Computed values

Compound  Space group  System  expt.  Functional  Result
HfZrO4  Pban  -  -  DFT (PBEsol)  cell parameter a 5.050 Å; cell length b 5.154 Å; unit-cell parameter c 5.047 Å; D_calc 8.438 g cm⁻³; avg. NN distance rNN 2.055 Å; average distance between Zr and its 4 nearest neighbours 2.086 Å
Ti4Nb3Al9  P4/mmm  Zr substituting for Ti (site 3 of 3), 1 in 8  -  DFT (r2SCAN)  cell parameter a 5.651 Å; unit-cell parameter c 8.204 Å; average distance from the impurity site to the 12 nearest atoms 2.894 Å; volumetric strain based on volume per atom 1.210 %
GeSc2Se2Te2  Imm2  -  -  DFT (r2SCAN)  cell parameter a 5.687 Å; cell length b 5.750 Å; unit-cell parameter c 11.38 Å
MgCd2ZnTe4  I-4  -  -  DFT (PBEsol)  cell parameter a 6.368 Å; unit-cell parameter c 12.76 Å; D_calc 5.297 g cm⁻³; avg. NN distance rNN 2.699 Å; average distance between Te and its 4 nearest neighbours 2.760 Å
LaGaSe3  R3c  -  -  DFT (PBE)  cell parameter a 7.129 Å; unit-cell parameter c 22.14 Å; D_calc 4.555 g cm⁻³; avg. NN distance rNN 2.482 Å; average distance between Ga and its 3 nearest neighbours 2.348 Å
C16 Zr2Rh  -  Fe replacing Rh, 1 in every 8 substituted  -  DFT (r2SCAN)  cell parameter a 6.456 Å; unit-cell parameter c 5.703 Å; average distance from the impurity site to the 10 nearest atoms 2.750 Å; volumetric strain based on volume per atom -0.266 %
Cd3Be2S5  Cm  -  -  DFT (PBE)  cell parameter a 6.701 Å; cell length b 3.869 Å; unit-cell parameter c 16.46 Å
GeSi9C4  Cm  Ga replacing Si (site 4 of 9), 1 in every 18 substituted  -  DFT (r2SCAN)  cell parameter a 15.24 Å; cell length b 3.327 Å; unit-cell parameter c 8.538 Å; average distance from the dopant site to its nearest neighbor 1.984 Å; volumetric strain based on volume per atom -0.043 %
MoSiO4  Cmmm  -  -  DFT (PBEsol)  cell parameter a 6.348 Å; cell length b 6.550 Å; unit-cell parameter c 2.685 Å; D_calc 5.594 g cm⁻³; avg. NN distance rNN 1.812 Å; average distance between Mo and its 6 nearest neighbours 2.010 Å
ScNbCo2Sb2  R3m  -  -  DFT-LDA  cell parameter a 4.165 Å; unit-cell parameter c 20.36 Å; D_calc 8.130 g cm⁻³; avg. NN distance rNN 2.497 Å; minimum interatomic distance 2.416 Å
MgZn2O3  I-4m2  Al replacing Zn, -2.4% (001) epitaxial strain, dopant fraction 1/18  -  DFT (PBEsol)  cell parameter a 3.160 Å; unit-cell parameter c 14.00 Å; average distance from the impurity site to the 4 nearest atoms 1.800 Å; volumetric strain based on volume per atom 0.009 %
willemite-II silicon nitride  I-43d  C replacing N, 1 in every 16 substituted  -  DFT (PBEsol)  cell parameter a 6.483 Å; average distance from the impurity site to the 3 nearest atoms 1.823 Å; volumetric strain based on volume per atom 1.180 %
tantalum metal  Im-3m  substitutional Nb, 1 in every 32 substituted  -  DFT (PBEsol)  cell parameter a 3.280 Å; average distance from the impurity site to the 8 nearest atoms 2.831 Å; volumetric strain based on volume per atom -0.018 %
B3PN2  Cmc21  -  -  DFT (r2SCAN)  cell parameter a 8.387 Å; cell length b 4.797 Å; unit-cell parameter c 4.590 Å
NbSnS2  P63/mmc  -  a = 3.324, c = 17.37 Å (hexagonal, Sn-intercalated NbS2)  DFT (PBE)  cell parameter a 3.351 Å; unit-cell parameter c 17.58 Å
WMoSi4  Cmmm  -  -  DFT (PBE)  cell parameter a 4.558 Å; cell length b 7.871 Å; unit-cell parameter c 4.560 Å